DFT results

Crystal  Symmetry  Functional  Result
Nb2Pd  P4/nmm  DFT (r2SCAN)  resistivity times mean free path along worst axis 15.8 ×10⁻¹⁶ Ω m²
hexagonal NdPtSb  P63mc  DFT (r2SCAN)  resistivity times mean free path along worst axis 81.9 ×10⁻¹⁶ Ω m²
NiIrGa  C2/m  DFT (r2SCAN)  resistivity times mean free path along worst axis 17.3 ×10⁻¹⁶ Ω m²; spin polarisation of current 57 %
YScP2  P4/mmm  DFT (r2SCAN)  resistivity times mean free path along worst axis 89.9 ×10⁻¹⁶ Ω m²
monoclinic Ca5Pd2  C2/c  DFT (r2SCAN)  resistivity times mean free path along worst axis 35.0 ×10⁻¹⁶ Ω m²
VRu3P2  Pmc21  DFT (r2SCAN)  resistivity times mean free path along worst axis 86.0 ×10⁻¹⁶ Ω m²
monoclinic RhPt3Ge4  Pm  DFT (r2SCAN)  resistivity times mean free path along worst axis 23.3 ×10⁻¹⁶ Ω m²
Mg5ScS6  C2/m  DFT (r2SCAN)  resistivity times mean free path along worst axis 361 ×10⁻¹⁶ Ω m²